First-principles data

Formula  Space group  Theory  Volume [Å³ per atom]
Ti3Ni11H2  Cmmm  DFT (r2SCAN)  10.1
Ni4CuBe8  #166  DFT (r2SCAN)  8.7
YZrN2  #166  DFT (r2SCAN)  13.1
Be2TeSe  I-42d  DFT (r2SCAN)  19.9
Sc7MoN8  #123  DFT (PBEsol)  10.8
TiMo2Te6  #12  r2SCAN+rVV10  26.7
CuAu2O4  #88  r2SCAN+U  12.0
Ca3Hg3Sb4  I-43d  DFT (r2SCAN)  27.5
ZnGa2GeN4  #36  DFT (r2SCAN)  11.4
SiAs2Te4  #166  r2SCAN+D4  26.9
stannite Ag2CdGeSe4  -  DFT (r2SCAN)  26.4
Ca3YAlGeTe2O14  #12  hybrid DFT (HSE06)  11.6
Ba2BiNbO6  #148  hybrid DFT (HSE06)  15.6
CaCo2B2  #70  DFT (r2SCAN)  11.9
Ca2AgO3  #2  DFT (r2SCAN)  13.6
Ga2Ge2SeS  #160  r2SCAN+D4  23.2